DFT results

substitutional N on an O site with added H near the amorphous Al2O3/amorphous In3GaZn2O8 interface, 6.9 Å into the amorphous In3GaZn2O8 from interface 1 by r2SCAN (remark: one site in one model; a metastable level in HSE06; the glass itself may hold the carrier; includes a wider rearrangement of the stack; the same calculation in HSE06 missed its lab check) -> Et − Ev (+4/+3), a-In3GaZn2O8 0.78 eV
gallium on the hafnium site near the interface of a-HfO2 on a-In3GaZn2O8, 5.8 Å into the amorphous HfO2 from interface 1, at a site bonded to 6 O by r2SCAN (remark: one site in one model; one charge is only metastable; the same calculation in HSE06 missed its lab check) -> Et − Ev (0/-1), a-In3GaZn2O8 -0.35 eV